We ran B3LYP-D4/C-PCM with no outer waters on [Zr(C2H4NO2)2(OH)3]- (solvent: water) (pentagonal bipyramidal, singlet, ligand bound by 2 amine N and 2 carboxyl O; ligand, in any protonation state: glycinate) and found that its O-H bond length of the most positive H is 0.966 Å, its zero-point energy is 464.8 kJ/mol and its coordination number of Zr is 7.
When [GeCl2(OH)2]2− in water (disphenoidal, singlet) is calculated with B3LYP-D4/C-PCM with no outer waters, the O-H bond length of the most positive H is 0.972 Å, the zero-point energy is 69.0 kJ/mol and the coordination number of Ge is 4.
We ran B3LYP-D4/C-PCM with no outer waters on the [WO2(C2H3O2)(OH)(H2O)2] species in an aqueous medium (distorted octahedral, singlet, ligand bound by 1 carboxyl O; ligand, in any protonation state: acetate) and found that its O-H bond length of the most positive H is 0.972 Å, its zero-point energy is 315.9 kJ/mol and its coordination number of W is 6.
We ran B3LYP-D4/C-PCM with no outer waters on [Sb(C2H4NO2)(OH)5]- (solvent: water) (octahedral, singlet, ligand bound by 1 amine N; ligand, in any protonation state: glycinate) and found that its O-H bond length of the most positive H is 0.971 Å, its zero-point energy is 359.7 kJ/mol and its coordination number of Sb is 6.
When the [Hf(C4H5NO4)(OH)2(H2O)3] species in an aqueous medium (dodecahedral, singlet, ligand bound by 1 amine N and 2 carboxyl O; ligand, in any protonation state: iminodiacetate) is calculated with B3LYP-D4/C-PCM with no outer waters, the O-H bond length of the most positive H is 0.971 Å, the zero-point energy is 529.8 kJ/mol and the coordination number of Hf is 8.
When FeBr2(H2O)4⁺ (aq) (octahedral, spin multiplicity 6) is calculated with B3LYP-D4/C-PCM with no outer waters, the O-H bond length of the most positive H is 0.973 Å, the zero-point energy is 263.4 kJ/mol and the coordination number of Fe is 6.
When the [WO2(C2HO4)2(C2H2O4)(H2O)] species in an aqueous medium (distorted octahedral, singlet, ligand bound by 3 carboxyl O, protonated at carboxyl O ×4; ligand, in any protonation state: oxalate) is calculated with B3LYP-D4/C-PCM with no outer waters, the O-H bond length of the most positive H is 0.973 Å, the zero-point energy is 411.1 kJ/mol and the coordination number of W is 6.
We ran B3LYP-D4/C-PCM with no outer waters on [Al(C6H15NO3)(H2O)5]³⁺(aq) (octahedral, singlet, ligand bound by 1 alcohol O, protonated at alcohol O ×2 and amine N; ligand, in any protonation state: triethanolamine) and found that its O-H bond length of the most positive H is 0.972 Å, its zero-point energy is 933.1 kJ/mol and its coordination number of Al is 6.